1. InP (110)/CdGeAs2 (110) interface: r2SCAN+rVV10 work of separation per unit area 1.50 J m⁻², shortest interatomic distance across the interface 2.36 Å, potential step due to the interface dipole 0.000422 eV
2. Fe (111)/CaF2 (111) interface: r2SCAN+rVV10 shortest interatomic distance across the interface 2.04 Å, potential step due to the interface dipole 0.763 eV